Computed values

| Formula | Symmetry | Method | Result | experimental value |
|---|---|---|---|---|
| ScNiCuZn | F-43m, cubic | DFT-r2SCAN | theoretical density 6.950 g/cc; average nearest-neighbor distance 2.623 angstrom; unit-cell parameter a 6.058 angstrom; mean Sc-site bond distance (CN = 8) 2.623 angstrom | - |
| KF | P63/mmc, hexagonal | DFT-PBEsol | theoretical density 2.120 g/cc; average nearest-neighbor distance 2.580 angstrom; unit-cell parameter a 4.468 angstrom; unit-cell parameter c 5.265 angstrom; mean K-site bond distance (CN = 5) 2.601 angstrom | KF (carobbiite, Fm-3m): density 2.48 g/cm³ |
| BaLiSi | P63/mmc | DFT-r2SCAN | theoretical density 3.278 g/cc; average nearest-neighbor distance 2.990 angstrom; unit-cell parameter a 4.696 angstrom; unit-cell parameter c 9.145 angstrom; mean Li-site bond distance (CN = 3) 2.711 angstrom | - |
| Ba2ScTaO6 | C2/m, monoclinic | DFT-HSE06 | theoretical density 7.115 g/cc; average nearest-neighbor distance 2.189 angstrom; unit-cell parameter a 10.08 angstrom; cell parameter along the b axis 5.817 angstrom; unit-cell parameter c 5.818 angstrom; angle β between the conventional lattice vectors a and c 125.3 ° | - |
| Li2MgHfSe4 | P2/m | DFT-r2SCAN | theoretical density 5.393 g/cc; average nearest-neighbor distance 2.696 angstrom; unit-cell parameter a 6.669 angstrom; cell parameter along the b axis 3.848 angstrom; unit-cell parameter c 6.751 angstrom; angle β between the conventional lattice vectors a and c 108.8 ° | - |
| ordered In0.25Ga0.75As | Pmm2, orthorhombic | DFT-r2SCAN | theoretical density 5.374 g/cc; average nearest-neighbor distance 2.476 angstrom; unit-cell parameter a 4.080 angstrom; cell parameter along the b axis 8.180 angstrom; unit-cell parameter c 5.774 angstrom; mean As-site bond distance (CN = 4) 2.503 angstrom | - |
| ordered Y3CuAl0.5In1.5 | I4mm, tetragonal | DFT-r2SCAN | theoretical density 5.915 g/cc; average nearest-neighbor distance 3.116 angstrom; unit-cell parameter a 4.981 angstrom; unit-cell parameter c 23.35 angstrom; mean Cu-site bond distance (CN = 8) 3.010 angstrom | - |
| BaPtSe6 | P-1, triclinic | DFT-HSE06 | theoretical density 4.841 g/cc; average nearest-neighbor distance 2.486 angstrom; unit-cell parameter a 5.905 angstrom; cell parameter along the b axis 6.164 angstrom; unit-cell parameter c 8.034 angstrom; average first-shell bond length around the Se site 2.387 angstrom | - |
| Pb3ZnSe2Te2 | R-3m, rhombohedral | DFT-HSE06 | theoretical density 7.889 g/cc; average nearest-neighbor distance 3.033 angstrom; unit-cell parameter a 4.325 angstrom; unit-cell parameter c 42.88 angstrom; mean Zn-site bond distance (CN = 6) 2.830 angstrom | - |
| ordered W1.5Mo0.5Ru | Cmmm, orthorhombic | DFT-r2SCAN | theoretical density 15.50 g/cc; average nearest-neighbor distance 2.647 angstrom; unit-cell parameter a 4.407 angstrom; cell parameter along the b axis 13.47 angstrom; unit-cell parameter c 3.066 angstrom; average first-shell bond length around the W site 2.777 angstrom | - |
| tetragonal AgInSe2 | - | DFT-r2SCAN | theoretical density 5.627 g/cc; average nearest-neighbor distance 2.621 angstrom; unit-cell parameter a 6.151 angstrom; unit-cell parameter c 11.87 angstrom; mean Ag-site bond distance (CN = 4) 2.658 angstrom | density 5.81 g/cm³ (chalcopyrite, X-ray), a = 6.101, c = 11.691 Å (chalcopyrite, 301 K, X-ray powder diffraction) |
| ordered CuTa0.75Nb0.25O3 | C2, monoclinic | DFT-HSE06 | theoretical density 6.363 g/cc; average nearest-neighbor distance 1.846 angstrom; unit-cell parameter a 9.567 angstrom; cell parameter along the b axis 8.559 angstrom; unit-cell parameter c 6.901 angstrom; angle β between the conventional lattice vectors a and c 87.79 ° | - |
| AgAuInAlS2Se2 | C2, monoclinic | DFT-HSE06 | theoretical density 5.667 g/cc; average nearest-neighbor distance 2.392 angstrom; unit-cell parameter a 8.183 angstrom; cell parameter along the b axis 11.36 angstrom; unit-cell parameter c 5.785 angstrom; angle β between the conventional lattice vectors a and c 133.2 ° | - |
| CaAg2GeS4 | I222 | DFT-r2SCAN | theoretical density 4.330 g/cc; average nearest-neighbor distance 2.377 angstrom; unit-cell parameter a 6.845 angstrom; cell parameter along the b axis 7.149 angstrom; unit-cell parameter c 7.158 angstrom; mean Ca-site bond distance (CN = 8) 3.156 angstrom | - |
| Ba2YAu5S6 | C2/m | DFT-PBEsol | theoretical density 8.233 g/cc; average nearest-neighbor distance 2.556 angstrom; unit-cell parameter a 13.95 angstrom; cell parameter along the b axis 4.182 angstrom; unit-cell parameter c 10.68 angstrom; angle β between the conventional lattice vectors a and c 93.77 ° | - |
| WRh3 | Pm-3m, cubic | DFT-r2SCAN | theoretical density 14.52 g/cc; average nearest-neighbor distance 2.711 angstrom; unit-cell parameter a 3.834 angstrom; mean W-site bond distance (CN = 12) 2.711 angstrom | - |
| Sc6HfZrCu4 | I4/mmm | DFT-r2SCAN | theoretical density 5.743 g/cc; average nearest-neighbor distance 2.869 angstrom; unit-cell parameter a 4.553 angstrom; unit-cell parameter c 22.14 angstrom; mean bond length at the Hf site for 12-fold coordination 3.216 angstrom; mean bond length at the Zr site for 12-fold coordination 3.216 angstrom | - |
| LuCu4Ga | Cmmm | DFT-r2SCAN | theoretical density 9.480 g/cc; average nearest-neighbor distance 2.545 angstrom; unit-cell parameter a 4.970 angstrom; cell parameter along the b axis 8.594 angstrom; unit-cell parameter c 4.092 angstrom; mean Lu-site bond distance (CN = 18) 3.100 angstrom | - |
| ordered Na0.5Li0.5ZnI3 | Cm, monoclinic | DFT-r2SCAN | theoretical density 4.317 g/cc; average nearest-neighbor distance 2.686 angstrom; unit-cell parameter a 19.45 angstrom; cell parameter along the b axis 4.336 angstrom; unit-cell parameter c 8.580 angstrom; angle β between the conventional lattice vectors a and c 101.4 ° | - |
| Bi2Sb4As3Se3 | P-1, triclinic | DFT-PBEsol | theoretical density 7.457 g/cc; average nearest-neighbor distance 2.882 angstrom; unit-cell parameter a 6.881 angstrom; cell parameter along the b axis 6.931 angstrom; unit-cell parameter c 7.420 angstrom; mean bond length at the Bi site for 6-fold coordination 2.992 angstrom | - |
| AlSc2Hf | P4/mmm, tetragonal | DFT-r2SCAN | theoretical density 5.743 g/cc; average nearest-neighbor distance 3.019 angstrom; unit-cell parameter a 3.230 angstrom; unit-cell parameter c 8.189 angstrom; mean Al-site bond distance (CN = 12) 3.056 angstrom | - |
| D019 Zr3Al | - | DFT-r2SCAN | theoretical density 5.921 g/cc; average nearest-neighbor distance 3.015 angstrom; unit-cell parameter a 6.203 angstrom; unit-cell parameter c 5.062 angstrom; mean Al-site bond distance (CN = 12) 3.084 angstrom | Zr3Al (Pm-3m): density 5.971 g/cm³ (X-ray density) |
| AgAlSe2 | P63/mmc, hexagonal | DFT-r2SCAN | theoretical density 5.244 g/cc; average nearest-neighbor distance 2.492 angstrom; unit-cell parameter a 3.737 angstrom; unit-cell parameter c 15.33 angstrom; mean Se-site bond distance (CN = 4) 2.531 angstrom | AgAlSe2 (chalcopyrite, I-42d): density 5.07 g/cm³ (X-ray) |
| Sc2SbSe | P4/mmm, tetragonal | DFT-r2SCAN | theoretical density 5.228 g/cc; average nearest-neighbor distance 2.847 angstrom; unit-cell parameter a 4.026 angstrom; unit-cell parameter c 5.695 angstrom; mean Sb-site bond distance (CN = 6) 2.847 angstrom | - |
| NbGaPd2 | F222 | DFT-r2SCAN | theoretical density 10.10 g/cc; average nearest-neighbor distance 2.750 angstrom; mean bond length at the Pd site for 12-fold coordination 2.802 angstrom; mean bond length at the Ga site for 12-fold coordination 2.802 angstrom | - |
| ZnScTlSSe3 | P1, triclinic | DFT-r2SCAN | theoretical density 5.060 g/cc; average nearest-neighbor distance 2.447 angstrom; unit-cell parameter a 5.703 angstrom; cell parameter along the b axis 5.789 angstrom; unit-cell parameter c 7.062 angstrom; mean Tl-site bond distance (CN = 4) 2.647 angstrom | - |
| CsBeBr3 | Cmc21, orthorhombic | DFT-r2SCAN | theoretical density 3.750 g/cc; average nearest-neighbor distance 2.470 angstrom; unit-cell parameter a 7.539 angstrom; cell parameter along the b axis 14.27 angstrom; unit-cell parameter c 6.285 angstrom; average distance from Br to the nearest atom 2.174 angstrom | - |
| HgBiOSe | C2 | DFT-r2SCAN | theoretical density 9.247 g/cc; average nearest-neighbor distance 2.396 angstrom; unit-cell parameter a 5.593 angstrom; cell parameter along the b axis 5.589 angstrom; unit-cell parameter c 11.83 angstrom; angle β between the conventional lattice vectors a and c 101.5 ° | - |
| Na2SeS | P63mc | DFT-HSE06 | theoretical density 2.718 g/cc; average nearest-neighbor distance 2.612 angstrom; unit-cell parameter a 4.582 angstrom; unit-cell parameter c 10.55 angstrom; average distance from Se to the nearest atom 2.289 angstrom; average distance from S to the nearest atom 2.289 angstrom | - |
| In2Ga3N3Sb2 | R3m, rhombohedral | DFT-r2SCAN | theoretical density 6.434 g/cc; average nearest-neighbor distance 2.264 angstrom; unit-cell parameter a 3.259 angstrom; unit-cell parameter c 60.98 angstrom; mean N-site bond distance (CN = 4) 2.020 angstrom | - |
| LuMn2O6 | P-31m, trigonal | DFT-PBEsol | theoretical density 6.585 g/cc; average nearest-neighbor distance 1.896 angstrom; unit-cell parameter a 4.848 angstrom; unit-cell parameter c 4.719 angstrom; mean Lu-site bond distance (CN = 6) 2.213 angstrom | - |
| VS | P-6m2, hexagonal | DFT-r2SCAN | theoretical density 5.240 g/cc; average nearest-neighbor distance 2.378 angstrom; unit-cell parameter a 3.144 angstrom; unit-cell parameter c 3.073 angstrom; mean V-site bond distance (CN = 6) 2.378 angstrom | VS (phase not stated): density 4.89 g/cm³ |